1. scheelite-type CaMoO4: r2SCAN Fröhlich binding energy for holes 280 meV, Fröhlich polaron binding energy E_p (electron) 281 meV
2. ordered Mg0.2Cd0.8O (I-4, #82): r2SCAN Fröhlich binding energy for holes 119 meV, Fröhlich polaron binding energy E_p (electron) 32 meV
3. ordered Mg0.25Cd0.75Te (I-42m, #121): r2SCAN Fröhlich binding energy for holes 20 meV, Fröhlich polaron binding energy E_p (electron) 9 meV
4. orthorhombic K3SbS4: r2SCAN Fröhlich binding energy for holes 95 meV, Fröhlich polaron binding energy E_p (electron) 72 meV
5. Tb2SnS5 (Pbam, #55): r2SCAN Fröhlich binding energy for holes 41 meV, Fröhlich polaron binding energy E_p (electron) 21 meV
6. TeO3 (R-3c, #167): r2SCAN Fröhlich binding energy for holes 310 meV, Fröhlich polaron binding energy E_p (electron) 101 meV
7. Lu6WO12 (R-3, #148): r2SCAN Fröhlich binding energy for holes 377 meV, Fröhlich polaron binding energy E_p (electron) 469 meV
8. ordered Ga0.5Al0.5N (Pmc21, #26): r2SCAN Fröhlich binding energy for holes 165 meV, Fröhlich polaron binding energy E_p (electron) 59 meV
9. BaCaGa4O8 (Imm2, #44): r2SCAN Fröhlich binding energy for holes 302 meV, Fröhlich polaron binding energy E_p (electron) 112 meV
10. monoclinic Cu2SiS3 (Cc): r2SCAN Fröhlich binding energy for holes 22 meV, Fröhlich polaron binding energy E_p (electron) 11 meV
11. BaSi6N8 (Imm2, #44): r2SCAN Fröhlich binding energy for holes 193 meV, Fröhlich polaron binding energy E_p (electron) 149 meV
12. perovskite YGaO3: r2SCAN Fröhlich binding energy for holes 323 meV, Fröhlich polaron binding energy E_p (electron) 128 meV
13. Cs3NiF7 (P4/mbm): r2SCAN (remark: The zero-point shift is larger than 1.5 eV, far beyond any that we have tested, so it's doubtful; By 300 K the gap moves by over half of itself, which is too much for a theory of second order) Fröhlich binding energy for holes 343 meV
14. α-cristobalite SiO2: r2SCAN Fröhlich binding energy for holes 375 meV, Fröhlich polaron binding energy E_p (electron) 178 meV
15. Na3In(PO4)2 (C2/m, #12): r2SCAN Fröhlich binding energy for holes 357 meV, Fröhlich polaron binding energy E_p (electron) 173 meV
16. LaVO4 (P4/nbm): r2SCAN Fröhlich binding energy for holes 281 meV, Fröhlich polaron binding energy E_p (electron) 166 meV
17. MgHgSeS (R3m): r2SCAN Fröhlich binding energy for holes 35 meV, Fröhlich polaron binding energy E_p (electron) 14 meV
18. chalcopyrite In0.5Al0.5As: r2SCAN Fröhlich binding energy for holes 10 meV, Fröhlich polaron binding energy E_p (electron) 4 meV